Computed values

We ran DFT-PBEsol on GeSiO4 (space group I-4) and found that its length of lattice vector a is 4.992 Å, its cell parameter along the c axis is 7.449 Å, its crystal density is 2.947 g cm⁻³, its mean NN distance is 1.649 Å, its shortest Si–neighbor distance in the first coordination shell is 1.631 Å and its maximum first-shell bond length around silicon is 1.631 Å. When Na4Br3Cl (space group Pm-3m) (at 1.5 GPa) is calculated with DFT-PBEsol (remark: without LO-TO splitting), the highest optical phonon frequency at Γ is 188 cm⁻¹. When Ta₃Hf₄TiSi₈ (space group Pmm2) is calculated with DFT-PBE, the mean density of states in a window of roughly ±0.4 eV centred on EF is 0.525 states/eV per atom. We ran PBE+D3(BJ) on WMo3Se3S3Te2 (space group Pm) (+4.5% biaxial strain in the (001) plane) and found that its maximum first-shell bond length around molybdenum is 2.736 Å and its εzz (z normal to the (001) plane) is -1.790 %.